{"compound": "gas-phase ion-pair formation e⁻ + MgCp(vinyl) → Mg(vinyl)⁺ + Cp⁻ + e⁻", "method": "ωB97M-V//ωB97X-D3(BJ)", "remark": "not checked against measurements", "thermodynamic energy threshold E_thr at 0 K [eV]": 8.51}
{"compound": "gas-phase dissociative electron attachment e⁻ + InMe2(SiMe3) → InMe(SiMe3)⁻ + CH3", "method": "CCSD(T)//ωB97X-D3(BJ)", "remark": "not checked against measurements", "thermodynamic energy threshold E_thr at 0 K [eV]": 1.26}
{"compound": "gas-phase DEA reaction WF5(NiPr2) + e⁻ → WF4(NiPr2)⁻ + F", "method": "PBE0-D3(BJ)//ωB97X-D3(BJ)", "remark": "not checked against measurements", "thermodynamic energy threshold E_thr at 0 K [eV]": 2.98}
{"compound": "the gas-phase ion-pair formation e⁻ + Co(acac)(CO) → Co(CO)⁺ + acac⁻ + e⁻", "system": "acac: acetylacetonato", "method": "B2GP-PLYP-D3(BJ)//ωB97X-D3(BJ)", "remark": "not checked against measurements", "thermodynamic energy threshold E_thr at 0 K [eV]": 8.78}
{"compound": "gas-phase dissociative electron attachment e⁻ + VCl3(NHtBu) → VCl3 + NHtBu⁻", "method": "r2SCAN-D4//ωB97X-D3(BJ)", "remark": "not checked against measurements", "thermodynamic energy threshold E_thr at 0 K [eV]": 2.50}
{"compound": "gas-phase ion-pair formation e⁻ + AlMe2(StBu) → AlMe2⁺ + StBu⁻ + e⁻", "method": "CCSD(T)//ωB97X-D3(BJ)", "remark": "not checked against measurements", "thermodynamic energy threshold E_thr at 0 K [eV]": 8.12}
{"compound": "the gas-phase dissociative ionization e⁻ + YCl3(thf) → YCl3⁺ + THF + 2 e⁻", "system": "thf: tetrahydrofuran", "method": "PBE0-D3(BJ)//ωB97X-D3(BJ)", "remark": "not checked against measurements", "thermodynamic energy threshold E_thr at 0 K [eV]": 11.95}
{"compound": "gas-phase dissociative electron attachment e⁻ + Fe(CO)4(NCMe) → Fe(CO)3(NCMe)⁻ (rearranged) + CO", "system": "NCMe: acetonitrile", "method": "r2SCAN-D4//ωB97X-D3(BJ)", "remark": "not checked against measurements; the double hybrid and the other functionals disagree", "thermodynamic energy threshold E_thr at 0 K [eV]": -0.60}
{"compound": "the gas-phase ion-pair formation e⁻ + Fe(OAc)3 → Fe(OAc)2⁺ + OAc⁻ + e⁻", "method": "B2GP-PLYP-D3(BJ)//ωB97X-D3(BJ)", "remark": "not checked against measurements", "thermodynamic energy threshold E_thr at 0 K [eV]": 7.91}
{"compound": "gas-phase dissociative ionization e⁻ + AsMe2(NEt2) → AsMe2⁺ + NEt2 + 2 e⁻", "method": "ωB97M-V//ωB97X-D3(BJ)", "remark": "not checked against measurements", "thermodynamic energy threshold E_thr at 0 K [eV]": 10.12}
{"compound": "gas-phase ion-pair formation e⁻ + Ni(OH)(iPr-amd) → Ni(iPr-amd)⁺ + OH⁻ + e⁻", "system": "iPr-amd: N,N'-diisopropylacetamidinato", "method": "ωB97M-V//ωB97X-D3(BJ)", "remark": "not checked against measurements", "thermodynamic energy threshold E_thr at 0 K [eV]": 8.45}
{"compound": "gas-phase dissociative ionization e⁻ + Co(MeCp)(C4H6) → Co(MeCp)⁺ + 1,3-C4H6 + 2 e⁻", "system": "ligand: butadiene", "method": "r2SCAN-D4//ωB97X-D3(BJ)", "remark": "not checked against measurements; the double hybrid and the other functionals disagree", "thermodynamic energy threshold E_thr at 0 K [eV]": 9.76}
{"compound": "gas-phase dissociative electron attachment e⁻ + InCl(OtBu) → In(OtBu)⁻ + Cl", "method": "CCSD(T)//ωB97X-D3(BJ)", "remark": "not checked against measurements", "thermodynamic energy threshold E_thr at 0 K [eV]": 1.81}
{"compound": "gas-phase dissociative electron attachment e⁻ + ScCl2(OSiMe3) → ScCl2⁻ + OSiMe3", "method": "ωB97M-V//ωB97X-D3(BJ)", "remark": "not checked against measurements; unsure, as CCSD(T) disagrees", "thermodynamic energy threshold E_thr at 0 K [eV]": 4.18}
{"compound": "gas-phase dissociative electron attachment e⁻ + Hf(SiH3)(NMe2)3 → Hf(SiH3)(NMe2)2⁻ + NMe2", "method": "PBE0-D3(BJ)//ωB97X-D3(BJ)", "remark": "not checked against measurements; a ground state's spin is unsure", "thermodynamic energy threshold E_thr at 0 K [eV]": 3.85}
{"compound": "gas-phase dissociative electron attachment e⁻ + NbF4(NHtBu) → NbF4 + NHtBu⁻", "method": "ωB97M-V//ωB97X-D3(BJ)", "remark": "not checked against measurements", "thermodynamic energy threshold E_thr at 0 K [eV]": 2.53}
{"compound": "gas-phase dissociative electron attachment e⁻ + FeCpMe(CO)2 → FeCpMe(CO)⁻ + CO", "method": "PBE0-D3(BJ)//ωB97X-D3(BJ)", "remark": "not checked against measurements; the double hybrid and the other functionals disagree", "thermodynamic energy threshold E_thr at 0 K [eV]": 0.34}
{"compound": "gas-phase ion-pair formation e⁻ + Ru(CO)4(NCMe) → Ru(CO)3(NCMe)⁻ (rearranged) + CO⁺ + e⁻", "system": "NCMe: acetonitrile", "method": "r2SCAN-D4//ωB97X-D3(BJ)", "remark": "not checked against measurements", "thermodynamic energy threshold E_thr at 0 K [eV]": 13.83}
{"compound": "the gas-phase dissociative electron attachment e⁻ + NbCl4(OtBu) → NbCl4 + OtBu⁻", "method": "B2GP-PLYP-D3(BJ)//ωB97X-D3(BJ)", "remark": "not checked against measurements", "thermodynamic energy threshold E_thr at 0 K [eV]": 1.90}
{"compound": "gas-phase dissociative electron attachment e⁻ + Co(EtCp)(OH) → Co(EtCp) + OH⁻", "method": "r2SCAN-D4//ωB97X-D3(BJ)", "remark": "not checked against measurements", "thermodynamic energy threshold E_thr at 0 K [eV]": 2.67}
{"compound": "reaction SbH2(NiPr2)(g) + e⁻ → SbH2(g) + NiPr2⁻(g)", "method": "PBE0-D3(BJ)//ωB97X-D3(BJ)", "remark": "not checked against measurements", "thermodynamic energy threshold E_thr at 0 K [eV]": 1.24}
{"compound": "the gas-phase dissociative ionization e⁻ + BCl2(NiPr2) → BCl(NiPr2) + Cl⁺ + 2 e⁻", "method": "B2GP-PLYP-D3(BJ)//ωB97X-D3(BJ)", "remark": "not checked against measurements", "thermodynamic energy threshold E_thr at 0 K [eV]": 17.87}
{"compound": "gas-phase dissociative electron attachment e⁻ + As(iPr)3 → As(iPr)2 + iPr⁻", "method": "r2SCAN-D4//ωB97X-D3(BJ)", "remark": "not checked against measurements", "thermodynamic energy threshold E_thr at 0 K [eV]": 2.56}
{"compound": "the gas-phase dissociative electron attachment e⁻ + AsMe2(OtBu) → AsMe2 + OtBu⁻", "method": "PBE0-D3(BJ)//ωB97X-D3(BJ)", "remark": "not checked against measurements", "thermodynamic energy threshold E_thr at 0 K [eV]": 1.31}
{"compound": "the gas-phase dissociative ionization e⁻ + Mg(iPr)2 → Mg(iPr)⁺ + iPr + 2 e⁻", "method": "CCSD(T)//ωB97X-D3(BJ)", "remark": "not checked against measurements", "thermodynamic energy threshold E_thr at 0 K [eV]": 8.41}
{"compound": "gas-phase dissociative electron attachment e⁻ + Ti(NHtBu)(OMe)3 → Ti(NHtBu)(OMe)2 + OCH3⁻", "method": "B2GP-PLYP-D3(BJ)//ωB97X-D3(BJ)", "remark": "not checked against measurements", "thermodynamic energy threshold E_thr at 0 K [eV]": 2.74}
{"compound": "gas-phase dissociative electron attachment e⁻ + BBr3(NHMe2) → BBr2(NHMe2) + Br⁻", "method": "PBE0-D3(BJ)//ωB97X-D3(BJ)", "remark": "not checked against measurements", "thermodynamic energy threshold E_thr at 0 K [eV]": 0.79}
{"compound": "the gas-phase dissociative ionization e⁻ + SiMe2(NMe2)2 → SiMe2(NMe2) + NMe2⁺ (rearranged) + 2 e⁻", "method": "r2SCAN-D4//ωB97X-D3(BJ)", "remark": "not checked against measurements", "thermodynamic energy threshold E_thr at 0 K [eV]": 9.71}
{"compound": "dissociative electron ionisation of isolated Cr(CO)4(PH3) (products: Cr(CO)4, PH3⁺, 2 e⁻)", "method": "r2SCAN-D4//ωB97X-D3(BJ)", "remark": "not checked against measurements", "thermodynamic energy threshold E_thr at 0 K [eV]": 11.12}
{"compound": "dissociative ionization of isolated SeH(hexamethyldisilazide) by electron impact, forming SeH plus a rearranged hexamethyldisilazide cation and 2 electrons", "system": "hmds: bis(trimethylsilyl)amido", "method": "r2SCAN-D4//ωB97X-D3(BJ)", "remark": "not checked against measurements", "thermodynamic energy threshold E_thr at 0 K [eV]": 8.12}
{"compound": "gas-phase ion-pair formation e⁻ + Zr(OMe)4(OMe2) → Zr(OMe)4⁻ + Me2O⁺ + e⁻", "method": "r2SCAN-D4//ωB97X-D3(BJ)", "remark": "not checked against measurements", "thermodynamic energy threshold E_thr at 0 K [eV]": 10.27}
{"compound": "gas-phase dissociative ionization e⁻ + Nb(O)HEt2 → Nb(O)Et2⁺ + H + 2 e⁻", "method": "r2SCAN-D4//ωB97X-D3(BJ)", "remark": "not checked against measurements", "thermodynamic energy threshold E_thr at 0 K [eV]": 9.33}